DFT results

When the initial uptake of (cyclopentadienyl)tris(dimethylamido)hafnium with no inhibitor on bare cubic TaN(100), distorted versus amorphous SiO2 with 4.1 OH per nm² (precursor gas at 10 Pa) is calculated with transition-state theory on r2SCAN+rVV10 (no better than guessing on published processes) (remark: this method missed its lab check on sticking probabilities; first steps on ideal surfaces, not a film's selectivity; one patch of a glass that a learned potential made; the slab has a lower form; this approach missed its lab check on selectivity; uptake on TaN(100) may be too high), the decades of uptake selectivity, TaN(100) over SiO2, at 150 °C is 0.0, the decades of uptake selectivity, TaN(100) over SiO2, at 250 °C is 0.0 and the decades of uptake selectivity, TaN(100) over SiO2, at 350 °C is 0.0.